Simulation summary

Calculations on an O atom (bonded to 4 In; 3.49 Å from the defect) at an O vacancy (charge 0; the missing O was bonded to 1 In and 2 Zn; nearest metals Zn at 1.6 Å, Zn at 1.6 Å, In at 1.8 Å, In at 3.1 Å and In at 3.6 Å) in amorphous In-Zn-O with In:Zn = 5:1 with HSE06 on r2SCAN geometries (remark: such values missed their lab check; a learned potential made the glass) yield a ¹⁷O quadrupole coupling constant (C_Q) of 3.11 MHz.

With LAK on r2SCAN geometries, we obtain for an O atom (bonded to 1 In, 1 Ga and 2 Zn at 1.86 to 2.18 Å) in amorphous InGaZnO_x (In/Ga/Zn molar ratio 2/1/3) (quenched sample no. 7, free of defects) (remark: such values missed their lab check; a learned potential made the glass) a ¹⁷O quadrupole coupling constant (C_Q) of 2.61 MHz.